## V_O + H near the interface of a-Al2O3 on a-InGaZn4O7, 2.2 Å deep in a-InGaZn4O7, measured from interface 1
TASK results
remark: one site in one model; a metastable level in HSE06; the passivant doesn't stay bonded at the defect; includes a wider rearrangement of the stack; its depth differs with its charge; the same calculation in HSE06 missed its lab check
(+3/+2) charge transition level above the VBM of amorphous InGaZn4O7: 1.14 eV

## near-interface oxygen vacancy in a-HfO2/a-InGaZn4O7, 6.7 Å deep in the a-InGaZn4O7 layer measured from interface 1, bonded to 2 Ga and 1 Zn
HSE06 results
remark: one site in one model; one charge is only metastable; not converged with the cell's size; a lower structure may be missing; this method missed its lab check
(+2/+1) charge transition level above the VBM of amorphous InGaZn4O7: 4.13 eV
trap depth below the conduction band of amorphous InGaZn4O7, +2/+1 transition: -1.66 eV
(+2/+1) charge transition level above the VBM of amorphous HfO2: 3.82 eV
trap depth below the conduction band of amorphous HfO2, +2/+1 transition: 1.73 eV